Computed values

crystal; system; functional; remark; interlayer spacing between the last cation layer of the film and the first electrode layer [Å]; rumpling of the electrode's first atomic plane [Å]; Bader charge per unit area of the electrode half nearer the interface [e/nm²]; average net charge on the film's outermost oxygen atoms from Bader analysis [e]; z(outermost O) − z(outermost cations) in the film (z pointing outward) [Å]
MFM capacitor at 0 V (ferroelectric: tetragonal P4mm BaTiO₃ (001), both electrodes: Cr (001)); 17 cation planes thick, ending in TiO2, bcc Cr strained to fit the film, abrupt single-domain model, at the interface that the polarization points away from; r²SCAN+rVV10; not checked against measurements; 1.95; 0.00; 3.14; -1.26; 0.08
short-circuited Ru(0001)/Pca2_1-Hf₀.₅Zr₀.₅O₂(111)/Ru(0001) heterostructure; 6 cation planes thick, ordered alloy, hcp Ru strained to fit the film, abrupt single-domain model, polarization counted from cubic fluorite, with 1/4 O added for each outermost cation at its top interface, polarized toward the top interface, at the interface that the polarization points away from; r²SCAN+rVV10; not checked against measurements; 2.89; 0.16; 1.34; -1.24; 0.98